DFT (r2SCAN) run on amorphous 1:4:1 indium-gallium-zinc oxide, Ga atom (neighbours O at 1.85, 1.95, 1.97 and 2.22 Å; H at 1.57 Å; nearest metal Ga at 3.10 Å; 1.57 Å from the defect) at interstitial H (charge -1; as H on metal; nearest metals Ga at 1.6 Å, Zn at 2.4 Å, Ga at 2.8 Å, Zn at 2.9 Å and Ga at 3.0 Å) (remark: not checked against measurements; a learned potential made the glass; usually not the lowest form at this charge; without the cell's charged background, about 0.2 eV higher per unit of positive charge; with the core hole its sign may differ) finished: initial-state Ga 1s binding-energy shift (relative to its element's mean in the defect-free film) = -0.13 eV, initial-state Ga 1s binding-energy shift (relative to the same atom without the defect) = -0.60 eV
DFT (r2SCAN) run on amorphous indium gallium oxide with an atomic In:Ga ratio of 1:2, Ga atom (bonded to 5 O; 2.34 Å from the defect) at interstitial H (charge +1; as a hydroxyl; nearest metals Ga at 2.3 Å, Ga at 2.4 Å, In at 2.5 Å, Ga at 3.0 Å and In at 3.0 Å) (remark: not checked against measurements; a learned potential made the glass; without the cell's charged background, about 0.2 eV higher per unit of positive charge; with the core hole its sign may differ) finished: initial-state Ga 1s binding-energy shift (relative to its element's mean in the defect-free film) = -0.09 eV, initial-state Ga 1s binding-energy shift (relative to the same atom without the defect) = 0.23 eV
DFT (r2SCAN) run on amorphous gallium zinc oxide with an atomic Ga:Zn ratio of 5:1, Ga atom (bonded to 4 O; 3.74 Å from the defect) at an O vacancy (charge +2; the missing O was bonded to 3 Ga; nearest metals Ga at 1.6 Å, Ga at 2.2 Å, Ga at 2.6 Å, Ga at 3.3 Å and Ga at 3.4 Å) (remark: not checked against measurements; a learned potential made the glass; includes a lasting rearrangement of the glass; without the cell's charged background, about 0.2 eV higher per unit of positive charge; with the core hole its sign may differ) finished: initial-state Ga 1s binding-energy shift (relative to its element's mean in the defect-free film) = 0.27 eV, initial-state Ga 1s binding-energy shift (relative to the same atom without the defect) = 0.08 eV
DFT (r2SCAN) run on amorphous gallium zinc oxide with an atomic Ga:Zn ratio of 2:1, Ga atom (bonded to 4 O; 3.79 Å from the defect) at an O vacancy (charge 0; the missing O was bonded to 2 Ga and 1 Zn; nearest metals Ga at 1.7 Å, Zn at 1.7 Å, Ga at 2.4 Å, Ga at 3.2 Å and Ga at 3.5 Å) (remark: not checked against measurements; a learned potential made the glass; with the core hole its sign may differ) finished: initial-state Ga 1s binding-energy shift (relative to its element's mean in the defect-free film) = 0.20 eV, initial-state Ga 1s binding-energy shift (relative to the same atom without the defect) = -0.13 eV